{"formula": "gas-phase ion-pair formation e⁻ + AlH2Et → AlHEt⁺ + H⁻ + e⁻", "xc": "r2SCAN-D4//ωB97X-D3(BJ)", "remark": "not checked against measurements", "thermochemical reaction threshold ΔE(0 K) [eV]": 9.40}
{"formula": "aqueous half-reaction [Co(H3SiO4)(H2O)5]²⁺ + e⁻ ⇌ [Co(H3SiO4)(H2O)5]⁺", "case": "ligand, in any protonation state: silicate", "xc": "ωB97M-V/SMD//B3LYP-D4 with no outer waters and a literature proton hydration energy", "remark": "this method missed its lab check; the method's mean absolute error on like measurements is 0.49 V", "standard reduction potential on the SHE scale [V]": 2.25}